Within r²SCAN+D3(BJ), GaClBr2 (P1) is found to have a density of 4.172 g/cm³, a mean distance to the nearest neighbour of 2.453 Å, a lattice constant a of 6.230 Å, a lattice constant b of 6.301 Å, a lattice constant c of 6.515 Å and a mean distance from the Ga site to its 6 nearest neighbours of 2.481 Å.